Computed values

PET-OMat-S (machine-learned potential) gives PbMn5 (#65) a bulk modulus of 106 GPa.

r2SCAN meta-GGA predicts that SnCu2MgS4 (#111) has a lowest optical phonon at the zone centre (negative if imaginary) of 65.17 cm⁻¹, a mean lattice thermal conductivity at 300 K of 6.103 W/(m K), a lattice thermal conductivity across the c axis at 300 K of 6.393 W/(m K), a lattice thermal conductivity along the c axis at 300 K of 5.524 W/(m K) and a mean lattice thermal conductivity at 300 K with a single isotope of each element of 6.157 W/(m K).

MACE-MPA-0 (machine-learned potential) predicts that NiPtRuTa (#47) has a shear modulus (Hill average) of 135.8 GPa, a Young's modulus (Hill average) of 350.4 GPa, a Poisson's ratio (Hill average) of 0.290, a longitudinal speed of sound in a polycrystal of 5.450 km/s, a transverse speed of sound in a polycrystal of 2.962 km/s and an elastic Debye temperature of 404.6 K.

AM05 predicts that SnAg2MgS4 (#111) has an energy of formation of -0.51 eV per atom.